Simulation summary

Q: What does LDA give for a neutral silicon vacancy (V_Si) in alpha-quartz SiO2 (P3_221) (supercell of 27 atoms)?
A: The mean outward shift of the defect site's first shell of neighbours is -0.161 Å and the largest shift of a host atom is 0.587 Å.